DFT results

[harmonic transition-state theory on optB88-vdW//rev-vdW-DF2] CCHCHCHCC* dissociation into CCHCHCHC* and C* on Pt(111) (remark: the same calculation in rev-vdW-DF2 missed its lab check on barriers): log10 of the forward rate constant in s⁻¹ (200 °C) = 0.2, log10 of the forward rate constant in s⁻¹ (300 °C) = 2.5, log10 of the forward rate constant in s⁻¹ (400 °C) = 4.0, log10 of the backward rate constant in s⁻¹ (300 °C, per site at unit coverages) = -1.1
[harmonic transition-state theory on r²SCAN+rVV10//rev-vdW-DF2] elementary step CH3CH(CH2)NCCH3* → CH3C(CH2)NCCH3* + H* at the Co/Si-terminated (110) surface of CoSi2 (remark: the same calculation in rev-vdW-DF2 missed its lab check on barriers): log10 of the forward rate constant in s⁻¹ (200 °C) = 3.9, log10 of the forward rate constant in s⁻¹ (300 °C) = 5.4, log10 of the forward rate constant in s⁻¹ (400 °C) = 6.5
[harmonic transition-state theory on RPBE//rev-vdW-DF2] the reaction Rh(CH2CHCH2)(CO)2* + H* → Rh(CO)2* + CH3CHCH2* on Rh(211) precovered with 11.2 H per nm², 1.07 nm² cell (remark: the layer rearranges into a higher form than its reference, and a lower one may exist; the barrier may be too low, as DFT didn't follow the whole path; DFT didn't follow the whole path; may be too fast, as any rise to the separated fragments isn't counted): log10 of the forward rate constant in s⁻¹ (200 °C, per site at unit coverages) = 5.1, log10 of the forward rate constant in s⁻¹ (300 °C, per site at unit coverages) = 6.6, log10 of the forward rate constant in s⁻¹ (400 °C, per site at unit coverages) = 7.7
[harmonic transition-state theory on optB88-vdW//rev-vdW-DF2] dissociation of adsorbed Al(N(CH3)2)2(Cp) into Al(N(CH3)2)2 and Cp, both adsorbed, on Al-terminated RuAl(100) (remark: the same calculation in rev-vdW-DF2 missed its lab check on barriers; an adsorbate's ring lies on the surface, and has nearly left its metal): log10 of the forward rate constant in s⁻¹ (200 °C) = 9.3, log10 of the forward rate constant in s⁻¹ (300 °C) = 10.2, log10 of the forward rate constant in s⁻¹ (400 °C) = 10.8